Calculations on gaseous MoCl5(SMe) (name: pentachloro(methanethiolato)molybdenum) with r²SCAN-D4//ωB97X-D3(BJ) (remark: not checked against measurements) yield a vertical electron affinity of 3.39 eV.